First-principles data

With DFT (PBEsol), we obtain for the orthorhombic Mn$_{3}$P (001) surface [Cmcm] (5.2 Å thick film) (remark: not the ground state; doubtful) a work function of 4.49 eV.
Calculations on monoclinic ZnHg$_{2}$STe$_{2}$ [Cm] with r2SCAN meta-GGA yield a formation energy of -0.31 eV/atom.
With HSE06 hybrid DFT, we obtain for the tetragonal AgAu$_{2}$ (001) surface [I4/mmm] (18.4 Å thick film) a calculated band gap of 0.00 eV.
With PET-OMat-S (machine-learned potential), we obtain for InGa3SbAs3 [Pmm2] a volume of 26.8 Å³/atom.